Calculated properties

With MACE-MPA-0 (machine-learned potential), we obtain for stishovite (SiO2) in P42/mnm a relative total energy (C2/c phase taken as zero) of 203.5 meV per atom.
With SevenNet-l3i5 (machine-learned potential), we obtain for SbO2 in P42/mnm a relative total energy (C2/c phase taken as zero) of 167.9 meV per atom.
With revPBE, we obtain for ilmenite-type LiTaO3 in R-3 a relative total energy (C2/c phase taken as zero) of 1.46 meV per atom.
With GGA-PBE, we obtain for ilmenite-type MgGeO3 in R-3 (remark: doubtful: it includes the strain energy of another functional's geometry) a relative total energy (C2/c phase taken as zero) of -27.65 meV per atom.